{"compound": "NbSiC₂", "space_group": "P6₃mc, #186", "system": "N_C (next to 1 Nb and 3 Si), 1 in every 16 substituted", "method": "r2SCAN", "DOS near EF (about ±0.4 eV) [states/eV per atom]": 0.419}
{"compound": "ScTaGe2Te2", "space_group": "P4mm", "system": "neutral Te-on-Ge antisite, 24-atom cell", "method": "LDA", "DOS near EF (about ±0.4 eV) [states/eV per atom]": 0.348}